According to r2SCAN0, Cs15NaCa16I16Br32 (Cm) (no spin) has an energy of formation of -2.19 eV per atom. At the r2SCAN+rVV10 level, HgInAsSe (R3m) shows an energy of formation of -0.32 eV per atom. At the HSE06+D3 level, Bi3Al3Mo2Se13 (P312) shows an energy of formation of -0.62 eV per atom. According to r2SCAN+rVV10, Th2CdZnAs2N2 (R3m) has an energy of formation of -1.27 eV per atom. At the r2SCAN+rVV10 level, Y2SeS2 (C2/c) shows an energy of formation of -2.32 eV per atom. At the r2SCAN+rVV10 level, ordered RhCd0.125Zn0.875Sb (R-3m, rhombohedral) shows an energy of formation of -0.39 eV per atom. According to DFT (r2SCAN), Lu2Pd (I4/mmm, tetragonal) has an energy of formation of -0.58 eV per atom. At the DFT (r2SCAN) level, PdAs2 (Pa-3, cubic) shows an energy of formation of -0.34 eV per atom. At the DFT (r2SCAN) level, CaY4AgAlBi (Ima2) shows an energy of formation of -0.50 eV per atom. At the DFT (r2SCAN) level, Nb5ZnC4 (R3m, rhombohedral) (spin-paired calculation) shows an energy of formation of -0.57 eV per atom. According to DFT (r2SCAN), Co3Ni2Pt (C2/m, monoclinic) has an energy of formation of -0.06 eV per atom. According to DFT (r2SCAN), Ti2OsO6 (Pmma) has an energy of formation of -2.54 eV per atom. According to DFT (r2SCAN), KZr6Se8 (P-3, trigonal) has an energy of formation of -1.56 eV per atom. According to DFT-PBEsol, Ni12Si3Sb (Im-3m, cubic) has an energy of formation of -0.43 eV per atom. At the r2SCAN+rVV10 level, ordered K1.5Na0.5Zn6O7 (Pm, monoclinic) shows an energy of formation of -1.62 eV per atom. According to DFT (r2SCAN), ordered Hg2TiTe1.5S0.5 (P-3m1, trigonal) has an energy of formation of -0.57 eV per atom.